DFT results

1. NiGa (P6/mmm), (10-13) surface, no spin: r2SCAN surface energy 1.73 J/m²
2. Cs2SbICl5 (P4/mmm), (201) face: r2SCAN (remark: may be polar) surface energy 0.11 J/m²
3. AlSbO4 (P-421m), (210) face: r2SCAN+rVV10 (remark: may be polar) surface energy 1.92 J/m²
4. Bi3InIr4O14 (R-3m), (10-14) surface: r2SCAN surface energy 1.46 J/m²